Simulation summary

| Crystal | Space group | System | Theory | Result | experimental value |
|---|---|---|---|---|---|
| WAl₂SiON₄ | P3m1 | - | r²SCAN+rVV10 | largest principal value of the lattice thermal conductivity tensor at 300 K from r²SCAN with van der Waals interactions 72.0 W m⁻¹ K⁻¹ | - |
| InSiSe3 | P-31m | - | r²SCAN+rVV10 | largest principal value of the lattice thermal conductivity tensor at 300 K from r²SCAN with van der Waals interactions 4.3 W m⁻¹ K⁻¹ | - |
| orpiment (As2S3) | P21/c | temperature: 300 | r²SCAN+rVV10 | largest principal value of the lattice thermal conductivity tensor at 300 K from r²SCAN with van der Waals interactions 6.1 W m⁻¹ K⁻¹; κ_L (avg., isotopically pure, 300 K, r2SCAN-BTE) 3.24 W m⁻¹ K⁻¹; four-phonon contribution to the total scattering rate of heat-carrying phonons at 300 K (BTE, r2SCAN) 8.0 %; Λ_50 at 300 K (phonon BTE, r2SCAN) 21.2 nm; κ_ph,a (300 K, r2SCAN BTE) 2.66 W m⁻¹ K⁻¹; component of the lattice thermal conductivity tensor along b at 300 K (DFT-r2SCAN, BTE) 0.95 W m⁻¹ K⁻¹ | As2S3 (amorphous): thermal conductivity = 0.17 W/(m K) (300 K) |
| tetradymite-type Sb₂Te₂Se | R3̄m | - | r²SCAN+rVV10 | largest principal value of the lattice thermal conductivity tensor at 300 K from r²SCAN with van der Waals interactions 2.5 W m⁻¹ K⁻¹ | - |
| calcium diiodide | P3̄m1 | temperature: 300 | r²SCAN+rVV10 | largest principal value of the lattice thermal conductivity tensor at 300 K from r²SCAN with van der Waals interactions 3.0 W m⁻¹ K⁻¹; κ_L (avg., isotopically pure, 300 K, r2SCAN-BTE) 2.26 W m⁻¹ K⁻¹; four-phonon contribution to the total scattering rate of heat-carrying phonons at 300 K (BTE, r2SCAN) 17.0 %; Λ_50 at 300 K (phonon BTE, r2SCAN) 17.8 nm; κ_ph,a (300 K, r2SCAN BTE) 3.01 W m⁻¹ K⁻¹; component of the lattice thermal conductivity tensor along b at 300 K (DFT-r2SCAN, BTE) 3.01 W m⁻¹ K⁻¹ | - |
| 2H-MoS2 | P63/mmc | - | r²SCAN+rVV10 | largest principal value of the lattice thermal conductivity tensor at 300 K from r²SCAN with van der Waals interactions 100.1 W m⁻¹ K⁻¹ | - |
| rhenium ditelluride | P1̄ | - | r²SCAN+rVV10 | largest principal value of the lattice thermal conductivity tensor at 300 K from r²SCAN with van der Waals interactions 23.5 W m⁻¹ K⁻¹ | - |
| tetragonal BiOI | P4/nmm | temperature: 300 | r²SCAN+rVV10 | largest principal value of the lattice thermal conductivity tensor at 300 K from r²SCAN with van der Waals interactions 3.7 W m⁻¹ K⁻¹; κ_L (avg., isotopically pure, 300 K, r2SCAN-BTE) 2.66 W m⁻¹ K⁻¹; four-phonon contribution to the total scattering rate of heat-carrying phonons at 300 K (BTE, r2SCAN) 16.0 %; Λ_50 at 300 K (phonon BTE, r2SCAN) 17.2 nm; κ_ph,a (300 K, r2SCAN BTE) 3.70 W m⁻¹ K⁻¹; component of the lattice thermal conductivity tensor along b at 300 K (DFT-r2SCAN, BTE) 3.70 W m⁻¹ K⁻¹ | - |
| beta-beryllium dichloride | - | - | r²SCAN+rVV10 | largest principal value of the lattice thermal conductivity tensor at 300 K from r²SCAN with van der Waals interactions 1.8 W m⁻¹ K⁻¹ | - |
| YTmO₂Cl₂ | P3m1 | temperature: 300 | r²SCAN+D4 | largest principal value of the lattice thermal conductivity tensor at 300 K from r²SCAN with van der Waals interactions 18.0 W m⁻¹ K⁻¹; κ_L (avg., isotopically pure, 300 K, r2SCAN-BTE) 12.44 W m⁻¹ K⁻¹; four-phonon contribution to the total scattering rate of heat-carrying phonons at 300 K (BTE, r2SCAN) 4.0 %; Λ_50 at 300 K (phonon BTE, r2SCAN) 45.4 nm; κ_ph,a (300 K, r2SCAN BTE) 17.96 W m⁻¹ K⁻¹; component of the lattice thermal conductivity tensor along b at 300 K (DFT-r2SCAN, BTE) 17.96 W m⁻¹ K⁻¹ | - |
| ScSeBr | Pmmn | temperature: 300 | r²SCAN+rVV10 | largest principal value of the lattice thermal conductivity tensor at 300 K from r²SCAN with van der Waals interactions 8.3 W m⁻¹ K⁻¹; κ_L (avg., isotopically pure, 300 K, r2SCAN-BTE) 5.00 W m⁻¹ K⁻¹; four-phonon contribution to the total scattering rate of heat-carrying phonons at 300 K (BTE, r2SCAN) 11.2 %; Λ_50 at 300 K (phonon BTE, r2SCAN) 18.5 nm; κ_ph,a (300 K, r2SCAN BTE) 8.32 W m⁻¹ K⁻¹; component of the lattice thermal conductivity tensor along b at 300 K (DFT-r2SCAN, BTE) 5.78 W m⁻¹ K⁻¹ | - |
| Si₂AsP | R3m | temperature: 300 | r²SCAN+rVV10 | largest principal value of the lattice thermal conductivity tensor at 300 K from r²SCAN with van der Waals interactions 93.2 W m⁻¹ K⁻¹; κ_L (avg., isotopically pure, 300 K, r2SCAN-BTE) 64.35 W m⁻¹ K⁻¹; four-phonon contribution to the total scattering rate of heat-carrying phonons at 300 K (BTE, r2SCAN) 8.5 %; Λ_50 at 300 K (phonon BTE, r2SCAN) 242.5 nm; κ_ph,a (300 K, r2SCAN BTE) 93.21 W m⁻¹ K⁻¹; component of the lattice thermal conductivity tensor along b at 300 K (DFT-r2SCAN, BTE) 93.21 W m⁻¹ K⁻¹ | - |